At the LAK on r²SCAN geometries level, an In atom (bonded to 6 O; 3.73 Å from the defect) at interstitial H (charge -1; as H on metal; nearest metals Zn at 1.7 Å, In at 1.9 Å, In at 3.1 Å, Zn at 3.2 Å and In at 3.2 Å) in amorphous In-Ga-Zn oxide (In:Ga:Zn = 4:1:1) (remark: such values missed their lab check, which had only other elements; a learned potential made the glass; usually not the lowest form at this charge) shows an indium-115 quadrupolar coupling C_Q of 111 MHz.

According to HSE06 on r²SCAN geometries, an In atom (bonded to 5 O; 3.76 Å from the defect) at interstitial H (charge -1; as H on metal; nearest metals In at 1.8 Å, In at 1.8 Å, In at 3.2 Å, In at 3.5 Å and In at 3.6 Å) in indium zinc oxide (amorphous, 2 In per 1 Zn) (remark: such values missed their lab check, which had only other elements; a learned potential made the glass; usually not the lowest form at this charge; includes a lasting rearrangement of the glass) has an indium-115 quadrupolar coupling C_Q of -123 MHz.